With r2SCAN meta-GGA, we obtain for Rb3BAs2 [C2/c] (at 4.5 GPa) (remark: without LO-TO splitting) a highest optical phonon frequency at Γ of 1053 1/cm.
Calculations on Ca3AsF3 [P21/m] with HSE06 hybrid DFT yield a ΔH_f of -2.94 eV atom⁻¹.